formula	symmetry	system	functional	remark	total magnetic moment per atom [μB per atom]	lab value
Fe2Ni5	C2/c	(110) surface, 8.0 Å film	DFT-HSE06	-	1.53	-
FeCoNi3	R3m	(11-20) surface, 7.4 Å film	DFT-PBEsol	-	1.29	-
Ti2Ag3 (100)	P4/nmm, tetragonal	film thickness 8.3 Å	DFT-r2SCAN	-	0.41	-
VRe2O8	P-3m1, trigonal	-	rev-vdW-DF2	-	0.19	-
CuSnZnMnSe4	C2, monoclinic	-	DFT (LDA)	-	0.54	-
Co2Cu5 (11-20)	R-3m, rhombohedral	film thickness 5.0 Å	DFT (LDA)	-	0.49	-
Fe3Si4	C2/m, monoclinic	-	LDA+SOC	-	0.31	-
Cs2IrClBr5	I4mm, tetragonal	-	DFT-HSE06	-	0.11	-
FeSO4 (100)	Pmn21, orthorhombic	film thickness 5.9 Å	GAM	not the ground state	0.67	-
CrPdP (10-10)	P-62m, hexagonal	film thickness 16.4 Å	DFT-HSE06	-	1.08	-
Ti3In	Fm-3m, cubic	-	AM05	-	0.35	-
FeCoPt6Cu8	P-1, triclinic	-	DFT-PBEsol	-	0.31	-
TaRuO4	I41md, tetragonal	-	r2SCAN+rVV10	-	0.17	-
Co2FeNi6	P-1, triclinic	-	DFT-r2SCAN	-	1.21	-
MgNbCo2 (110)	Fm-3m, cubic	film thickness 4.2 Å	DFT-r2SCAN	-	0.28	-
CuZrF6	C2/m	(100) surface, 8.6 Å film	r2SCAN+rVV10	-	0.12	-
CoNi4	I4/m	-	DFT (LDA)	-	0.82	-
PbRuTeO6 (11-20)	P312, trigonal	film thickness 10.5 Å	DFT-HSE06	-	0.11	-
LaCrAs2 (11-20)	R-3m, rhombohedral	film thickness 8.0 Å	GAM	-	0.77	-
LiCrGe2O6 (001)	C2/c, monoclinic	film thickness 5.1 Å	LDA+U	-	0.30	-
TiVO4	P21/m	(010) surface, 9.2 Å film	HISS	-	0.17	-
PrCo2B2	I4/mmm, tetragonal	-	MGGAC	-	0.42	saturation moment per atom = 0.6 μB
CrGe2 (001)	Pnma, orthorhombic	film thickness 12.3 Å	DFT (LDA)	-	0.30	-
Co8Al	I4/mmm	(001) surface, 3.5 Å film	DFT-PBEsol	-	1.51	-
Na3Li2RuO4	C2, monoclinic	-	DFT-PBEsol	-	0.30	-
KFeAgF6 (100)	C2, monoclinic	film thickness 8.8 Å	optB88-vdW	-	0.44	-
ZrMn2B2	I4/mmm	(100) surface, 6.7 Å film	DFT-PBEsol	-	0.61	-
Mn2IrAl	F-43m	(110) surface, 8.3 Å film	DFT (LDA)	-	1.82	-
Sm2BiO2	I4/mmm, tetragonal	-	DFT-r2SCAN	-	2.04	-
Fe2Co3Pt4 (001)	C2/m, monoclinic	film thickness 7.5 Å	PBEsol+SOC	-	1.45	-
NbCo2Te3	P21/m, monoclinic	nanosheet, 1L	DFT-HSE06	-	0.48	-
Co2Ni3Al2 (110)	C2/m, monoclinic	film thickness 9.8 Å	DFT-r2SCAN	-	0.58	-